Task: estimate the r2SCAN+rVV10 result for the etch step *Ta + *OH + HBr(g) → *Ta-Br + H2O(g) (HBr turning OH into H2O) on amorphous Ta<sub>2</sub>O<sub>5</sub> surface bearing 4.7 OH per square nanometer (site Ta initially bonded to O at 1.86, 1.90, 1.93, 1.97, 2.16 and 2.17 Å, 1.27 nm² cell) (remark: not checked against measurements; a barrierless path may exist; a higher saddle may lie on the way; one patch of a glass that a learned potential made; the saddle covers only a later part of the step; the saddle covers only part of the step; the surface is metastable, as it has a lower form).
Answer: reverse barrier (from the adsorbed products) 0.15 eV

Q: What does RPBE//r2SCAN+rVV10 give for the reaction Mg(C5H5)2(g) + NH2* → NH(MgC5H5)* + C5H6(g) (exchange with a surface group; the two bonds swap partners) at a surface In atom on otherwise uncovered (10-10) surface of InN (H adsorbed on a neighbouring N atom, 1.61 nm² slab cell) (remark: not checked against measurements; a higher saddle may lie on the way; a lower path may exist; the saddle covers only a later part of the step; the saddle covers only part of the step; the surface rearranged as it relaxed)?
A: The reverse barrier (from the adsorbed products) is 1.19 eV.

Task: estimate the RPBE result for an O vacancy near the o-Hf<sub>0.5</sub>Zr<sub>0.5</sub>O<sub>2</sub>(100)/a-Al<sub>2</sub>O<sub>3</sub> interface (0.8 Å into the orthorhombic Hf0.5Zr0.5O2 from interface 1, total charge 0, reaction: the O vacancy + H2 → 2 H on its cations) (remark: one path at one site in one model; the bonds that change differ from those named; a carrier stays in the bands, so the reacting atoms have another charge; not checked against measurements).
Answer: reverse barrier 0.60 eV

Q: What does r2SCAN+rVV10 give for the etch step (*O)2SiF2 + HCl(g) + NH3(g) → (*O)SiClF2 + *OH + NH3(g) (HCl breaking the Si-O back bond, with NH3 as the proton's relay) on low-quartz SiO<sub>2</sub> (0001) surface covered with geminal silanols at 9.7 OH groups per nm² (in-plane cell area of 1.44 nm²) (remark: this method missed its lab check on barriers; a higher saddle may lie on the way; the saddle covers only a later part of the step; the saddle covers only part of the step)?
A: The reverse barrier (from the adsorbed products) is 0.20 eV.

Task: estimate the r2SCAN+rVV10 result for three-coordinated Ge defect (2 × Ge, 1 × O neighbors) near the interface of Ge(001) with HfO<sub>2</sub> (0.4 Å into the Ge from interface 2, the lower (001) face of Ge against HfO2, total charge 0, reaction: Ge-H + H′2 → Ge-H′ + HH′) (remark: one path at one site in one model; an end point may not be fully relaxed; more than one step, with one saddle converged; not checked against measurements).
Answer: reverse barrier 0.61 eV

Task: estimate the HSE06 result for a regular Si-Ge bond near the interface of SiO2 on Ge(001) (0.2 Å into the amorphous SiO2 from interface 2, total charge +1, reaction: Si-H-Ge → Si-Ge + H on a nearby anion) (remark: one path at one site in one model; an end point may not be fully relaxed; more than one step, with one saddle converged; the path dips below its end; the products have a lower arrangement; not checked against measurements).
Answer: reverse barrier 0.82 eV

Q: What does HSE06-D3(BJ)//r2SCAN+rVV10 give for the etch step (*Ge)GeBr3 + HBr(g) → *GeH + GeBr4(g) (HBr breaking the last Ge-Ge back bond; once the site has reacted with 2 HBr) on Br-terminated Ge(100)-(2×1) (one Br per dimer atom) (in-plane cell area of 1.28 nm²) (remark: r2SCAN+rVV10 missed its lab check on barriers; a barrierless path may exist; a higher saddle may lie on the way; includes the strain of a crowded layer; may include the relief of strain in an etched pit; the saddle covers only a later part of the step; the saddle covers only part of the step)?
A: The reverse barrier (from the adsorbed products) is 1.95 eV.

Task: estimate the r2SCAN result for a Si dangling bond (backed by three Si, a centre of the Pb family) near the interface of SiO<sub>2</sub> on (001)-oriented Si (structure model 3) (0.9 Å into the Si from interface 1, total charge 0, reaction: Si-H + H2O → Si-OH + H2) (remark: one path at one site in one model; not checked against measurements).
Answer: reverse barrier 1.79 eV

Task: estimate the RPBE//r2SCAN+rVV10 result for the etch step HF(g) → F (on 1 Zr) + H (on 1 O), with the surface's Zr-F and Zr-F formed, and O-Zr and Zr-F parted (HF splitting its H-F bond, starting over Zr and O) on fluorinated monoclinic ZrO<sub>2</sub>(-111) (F: 18.0 nm⁻²) (in-plane cell area of 1.33 nm²) (remark: not checked against measurements; a higher saddle may lie on the way; the saddle covers only a later part of the step; the saddle covers only part of the step; the surface is metastable, as it has a lower form).
Answer: reverse barrier 0.13 eV

Task: estimate the r2SCAN+rVV10 result for the etch step *TiCl + HF(g) → *TiCl-F + H (on 1 O) (HF splitting its H-F bond) on rutile TiO<sub>2</sub>(110) after chlorination to a terminal Cl density of 2.6/nm² and a bridging Cl density of 2.6/nm² (cell area 1.15 nm²) (remark: not checked against measurements; a barrierless path may exist; a higher saddle may lie on the way; includes the strain of a crowded layer; other bonds change too; sensitive to the slab's thickness; the product isn't quite the equation's; the saddle covers only a later part of the step; the saddle covers only part of the step; the saddle may be that of another motion).
Answer: reverse barrier 0.60 eV

Q: What does HSE06-D3(BJ)//r2SCAN+rVV10 give for the reaction Si2H6(g) → SiH3* + SiH3* (dissociative adsorption; SiH3 goes to the Ge atom and SiH3 to the Ga atom) at the two atoms of one dimer (bare Ge and bare Ga) on Ge(001)-(2×1) with all other surface sites capped by H (surface supercell of 2.56 nm²) (remark: r2SCAN+rVV10 missed its lab check on barriers; its electronic state is in doubt)?
A: The reverse barrier is 1.25 eV.

Q: What does r2SCAN+rVV10 give for the etch step (*Si)(*SiH)Si(OH)2 + H2O(g) + NH3(g) → (*Si)Si(OH)3 + *SiH2 + NH3(g) (H2O breaking the Si-Si chain bond, with NH3 as the proton's relay; once the site has reacted with 1 H2O) on Si(110), with one H on each top Si atom (1.25 nm² cell) (remark: this method missed its lab check on barriers; a higher saddle may lie on the way; other bonds change too; the saddle covers only a later part of the step; the saddle covers only part of the step)?
A: The reverse barrier (from an intermediate) is 1.58 eV.

Q: What does r2SCAN+rVV10 give for the reaction N-SiH3* + N2H4 → N-SiH2(NHNH2)* + H2 (co-reactant's ligand exchange; following N-H* + SiH3(NiPr2) → N-SiH3* + HNiPr2; the grafted Si is bonded to one NH of the surface) on NH<sub>2</sub>/NH-terminated β-Si<sub>3</sub>N<sub>4</sub>(0001) (6.0 and 6.0 nm⁻², respectively) (simulation cell of area 1.50 nm²) (remark: this method missed its lab check on barriers; a higher saddle may lie on the way; the saddle covers only a later part of the step; the saddle covers only part of the step)?
A: The reverse barrier (from the adsorbed products) is 1.36 eV.

Task: estimate the rev-vdW-DF2//r2SCAN+rVV10 result for the etch step *GaBr + HBr(g) → *GaBr-Br + H (on 1 As), where Br is shared with Ga (HBr splitting its H-Br bond; once the site has reacted with 1 HBr) on bare GaAs(110) (1.35 nm² cell) (remark: not checked against measurements; a barrierless path may exist; a higher saddle may lie on the way; the molecule first splits at other atoms; the saddle covers only a later part of the step; the saddle covers only part of the step).
Answer: reverse barrier 0.09 eV